DFT results

- bare TiN (100) substrate, surface Ti atom (bonded to 5 N, and to Ga of the adsorbate; level with the adsorbate-free surface's top heavy atom) beside the adsorbed product of the step GaMe3 → GaMe2* + Me*, adsorbed at a surface density of 0.86 × 10¹⁴ per cm²: r2SCAN+rVV10 (remark: the program warned about the relaxation's electronic state; the product may have lower forms) Ti-N bond length (min) 2.04 angstrom, largest bond length d(Ti–N) 2.23 angstrom, Ti–Ga(ads) bond length 2.60 angstrom